Computed values

cubic antiperovskite K₃OI / r2SCAN / bulk modulus 22 GPa